We ran LDA on the (110) surface of chalcopyrite AgInSe2 (space group I-42d) (6.4 Å film) (remark: doubtful: it includes the strain energy of another functional's geometry) and found that its surface energy is 0.4 J/m².
We ran PET-OMat-S (machine-learned potential) on the HfZrAg (110) surface (space group I4mm) (d_slab = 11.3 Å) and found that its surface energy is 1.7 J/m².
We ran MS1 on the YRu2 (10-10) surface (space group P6_3/mmc) (d_slab = 9.0 Å) (remark: doubtful: it includes the strain energy of another functional's geometry) and found that its surface energy is 2.0 J/m².
When the (11-20) surface of CsTlZn2Sb2 (space group P-3m1) (9.0 Å film) is calculated with r²SCAN+SOC (remark: doubtful: it includes the strain energy of another functional's geometry), the surface energy is 0.4 J/m².
When the Y4ZnAl3 (110) surface (space group P4/mmm) (d_slab = 10.0 Å) is calculated with r2SCAN, the surface energy is 1.1 J/m².
We ran PET-MAD-S 1.6 (machine-learned potential) on the ZnSn2Bi (11-20) surface (space group R3m) (d_slab = 4.4 Å) and found that its surface energy is 0.2 J/m².
We ran r2SCAN on the Cr3C2 (110) surface (space group Cmcm) (d_slab = 10.7 Å) and found that its surface energy is 3.1 J/m².
When the PdNiAuIn2 (11-20) surface (space group P3m1) (d_slab = 4.4 Å) is calculated with PBEsol, the surface energy is 1.0 J/m².
When the (010) surface of HfZr3NbN5 (space group Imm2) (4.5 Å film) is calculated with PBEsol, the surface energy is 1.6 J/m².
When the MgLaPt (100) surface (space group P4/nmm) (d_slab = 4.2 Å) is calculated with r2SCAN, the surface energy is 0.7 J/m².
When the (101) surface of TlAlPo2 (space group I4/mcm) (8.1 Å film) is calculated with PET-MAD-S 1.6 (machine-learned potential), the surface energy is 0.4 J/m².
We ran PET-OMAD-S (machine-learned potential) on the ordered Hg0.6Zn0.4Te (100) surface (space group Imm2) (d_slab = 4.5 Å) and found that its surface energy is 0.2 J/m².